When polar orthorhombic (Pca21) HfO2 with Te on 3.12% of the cation sites (stress-free, one quasi-random Hf31TeO64 cell) is calculated with r2SCAN+rVV10, the crystal volume per cation-sublattice site is 33.27 Å^3 and the mean polar displacement of the anions from their fluorite sites is 0.282 Å.

When an antimony-for-selenium substitution (Sb_Se) in GeAsSe (Pnna) is calculated with r2SCAN+rVV10 with HSE06 band edges (remark: such peaks were too low in GaN; this method missed its lab check on levels), the peak emission energy E_em for hole capture at charge -1 (if radiative) is 1.22 eV.

When a fluorine-for-oxygen substitution (F_O) in polar orthorhombic ZrO₂ (on the 4a site with 3 Zr + 1 O neighbours at a mean 2.23 Å) is calculated with DFT-HSE06, the nearest-neighbour distance d_NN of F (neighbour: Zr), charge +1 is 2.16 Å, the off-center displacement of F (charge state +1) is 0.05 Å, the nearest-neighbour distance d_NN of F (neighbour: Zr), charge 0 is 2.21 Å and the off-center displacement of F (charge state 0) is 0.04 Å.

When the gas-phase dissociative electron attachment e⁻ + HfH(vinyl)3 → HfH(vinyl)2 + C2H3⁻ is calculated with PBE0-D3(BJ)//ωB97X-D3(BJ) (remark: not checked against measurements), the 0 K thermochemical threshold energy is 3.16 eV.